Simulation summary

Compound & System & Theory & Remark & Energy relative to AbBcA BcAaB stacking [meV per unit cell] & Interlayer spacing between the facing atomic planes [Å] \\
\hline
bilayer of α-In2Se3-type Al2Te3 (fourfold side up) on α-In2Se3-type Al2Te3 (fourfold side down) midway between AbBcA BcAaB and AbBcA CaBbC stacking & stacking listed bottom to top, anions in uppercase & r²SCAN+rVV10 & not checked against measurements & 23.05 & 3.672 \\